Calculations on an O atom (neighbours Zn at 2.07 Å (which has 4 O), Zn at 2.07 Å (4 O), In at 2.09 Å (4 O), In at 2.21 Å (5 O); 2.73 Å from the defect) at an O vacancy (charge +2; the missing O was bonded to 2 In, 1 Ga and 1 Zn; nearest metals Zn at 1.9 Å, Ga at 2.0 Å, In at 2.3 Å, In at 3.1 Å and In at 3.6 Å) in low-density amorphous InGaZnO4 (5.24 g/cm³) with LAK on r2SCAN geometries (remark: such values missed their lab check; a learned potential made the glass; includes a lasting rearrangement of the glass; the sign means little, as η is near 1) yield an electric quadrupole coupling constant C_Q of the O-17 nucleus of -2.27 MHz and a quadrupolar asymmetry of 0.91.
With HSE06 on r2SCAN geometries, we obtain for an O atom (bonded to 2 In and 1 Ga at 1.94 to 2.16 Å) in amorphous In-Ga oxide (In:Ga = 2:1) (defect-free, quenched sample 1) (remark: such values missed their lab check; a learned potential made the glass) an electric quadrupole coupling constant C_Q of the O-17 nucleus of 4.74 MHz.
Calculations on an O atom (bonded to 1 In and 3 Zn; 3.93 Å from the defect) at interstitial H (charge -1; as H on metal; nearest metals In at 1.9 Å, In at 2.1 Å, In at 2.9 Å, In at 3.2 Å and In at 3.7 Å) in a-InGaZnO (In:Ga:Zn = 3:1:1) with HSE06 on r2SCAN geometries (remark: such values missed their lab check; a learned potential made the glass; usually not the lowest form at this charge; includes a lasting rearrangement of the glass) yield an electric quadrupole coupling constant C_Q of the O-17 nucleus of -3.34 MHz.
With LAK on r2SCAN geometries, we obtain for an O atom (bonded to 1 In, 1 Ga and 2 Zn; 3.40 Å from the defect) at an O vacancy (charge 0; the missing O was bonded to 1 In, 1 Ga and 1 Zn; nearest metals Zn at 1.5 Å, Ga at 1.7 Å, In at 2.1 Å, Ga at 2.9 Å and Zn at 3.5 Å) in a-InGaZnO (In:Ga:Zn = 2:1:1) (remark: such values missed their lab check; a learned potential made the glass) an electric quadrupole coupling constant C_Q of the O-17 nucleus of -2.18 MHz.
Calculations on an O atom (bonded to 4 In; 3.52 Å from the defect) at interstitial H (charge +1; as a hydroxyl; nearest metals In at 2.6 Å, In at 2.6 Å, In at 2.9 Å, In at 3.0 Å and In at 3.2 Å) in In2O3 in the amorphous state with DFT (r2SCAN) (remark: such values missed their lab check; a learned potential made the glass) yield an electric quadrupole coupling constant C_Q of the O-17 nucleus of 2.90 MHz and a quadrupolar asymmetry of 0.20.